* the Σ19 (116)[1-10] symmetric tilt grain boundary in CsCl-type RuAl: PBEsol + Landauer transport (remark: the same calculation in r2SCAN missed its lab check on pure metals' clean boundaries; its magnetic state is unsure) spin-up areal resistance 1.17 fΩ m², spin-down channel area-specific resistance 1.17 fΩ m²
* 27.6 O atoms per nm² between two CsCl-type NiAl(110) crystals, bottom-up layer sequence, 0° between close-packed rows: r2SCAN + Landauer transport (remark: this method missed its lab check on sharp joins of pure metals; an idealized interface; tunneling, so only an order of magnitude; it has moments that may be an artifact; a lower structure may exist) spin-up areal resistance 297 fΩ m², spin-down channel area-specific resistance 391 fΩ m²
* Co at the Σ11 (113)[1-10] symmetric tilt grain boundary in fcc Ir, substitutional at Ir site, 1.17 solute atoms/nm²: r2SCAN + Landauer transport (remark: this method missed its lab check on pure metals' clean boundaries; what a magnetic solute adds depends strongly on the functional; may not be converged) spin-up areal resistance 0.689 fΩ m², spin-down channel area-specific resistance 0.627 fΩ m²
* Mn-doped Σ9 (221)[1-10] symmetric tilt grain boundary in fcc Cu, substitutional at Cu site, 5.21 solute atoms/nm²: LDA + Landauer transport (remark: the same calculation in r2SCAN missed its lab check on pure metals' clean boundaries; what a magnetic solute adds depends strongly on the functional; may not be converged) spin-up areal resistance 0.563 fΩ m², spin-down channel area-specific resistance 1.08 fΩ m²